Formula	Symmetry	Case	Theory	Remark	Result	experimental value
Ca3ZrSi2O9	P21/c	-	revPBE+D3	-	ε∞ 3.29	-
TaV2 Laves phase	Fd-3m	-	DFT (PBEsol)	-	E_f -0.11 eV/atom	-
YAH (AlO3Y)	-	-	r2SCAN+rVV10	-	E_f -3.58 eV/atom	AlO3Y (perovskite, Pnma): formation enthalpy = -1813.4 kJ/mol, or -3.7589 eV/atom (298 K)
stibnite-type Bi2S3	-	structure from r2SCAN with the rVV10 vdW correction	G0W0@r2SCAN	-	theoretical minimum direct band gap 2.01 eV	Bi2S3 (Pnma): smallest direct gap = 1.7 eV (electrodeposited film)
BaMnO3	P63mc	-	DFT (PBEsol)	of the electrons alone, at long wavelengths	refractive index 2.48; double refraction 0.883	-
L10 RhTi	-	-	RPBE	-	longitudinal acoustic velocity (vL) 5.44 km/s; transverse acoustic velocity 2.41 km/s; Debye temp. 325 K	RhTi (phase not stated): Debye temperature = 383 K (calorimetric)
PrAlO3	R-3c	-	r2SCAN+D3	-	static relative permittivity 22.8	static permittivity = 23.2 (ceramic, at 10 GHz)
L12 Rh3Zr	-	-	optB88-vdW	-	compression modulus 216 GPa	-